DFT results

r²SCAN+rVV10 gives C13H8BrI2NO in #2 an E above hull of 302 meV/atom, an E_coh per atom of 5.02 eV/atom, a crystal density of 2.56 g cm⁻³ and a formation energy per atom including spin-orbit coupling of 0.013 eV/atom.
r2SCAN gives Ca3GaN3 in #176 a C11 of 165 GPa, a C12 of 45.4 GPa, a C13 of 51.3 GPa, a C33 of 160 GPa and a C44 of 55.3 GPa.
r2SCAN gives Zr2NbRu5B2 in #127 an EFG tensor eigenvalue V_zz for Zr of 4.43 ×10²¹ V/m², a η_Q(Zr) of 0.47, a magnitude of e²qQ/h at the Zr site of 18.8 MHz, a highest nuclear quadrupole resonance frequency of zirconium of 5.43 MHz, an EFG tensor eigenvalue V_zz for Nb of -0.96 ×10²¹ V/m² and a η_Q(Nb) of 0.00.
r2SCAN gives LaAg2Si2 in #139 a mean ε2 over 800–2500 nm (interband only, no Drude term) of 23.
r²SCAN+U gives NiFeGaO4 in P4122 an average QTAIM atomic volume of Ni of 8.4 Å^3, an average QTAIM atomic volume of Fe of 7.3 Å^3, an average QTAIM atomic volume of Ga of 8.9 Å^3 and an average QTAIM atomic volume of O of 11.9 Å^3.
r²SCAN+rVV10 predicts that KRaAsS4 in #11 has a formation energy of -1.20 eV/atom.
HSE06 gives Cs2IrAgH6 in #164 a calculated E_g^dir of 4.36 eV, a calculated electronic band gap E_g with SOC included of 4.13 eV and a calculated minimum direct band gap with spin-orbit coupling of 4.18 eV.
r2SCAN gives V5Mo4Rh in P4/mmm a volume-normalised absorption cross-section of a small spherical particle in water over 400–700 nm of 10 μm²/μm³ and a volume-normalised absorption cross-section of a small spherical particle in water over 700–1350 nm of 3.0 μm²/μm³.